DFT results

1. WRuIr₂O₈ in Cmmm, Va_O⁰ (next to 1 Ir, 1 Ru and 1 W), 24 atoms per supercell, pure elements as reference: revTPSS (remark: doubtful: it includes the strain energy of another functional's geometry) defect formation energy 3.58 eV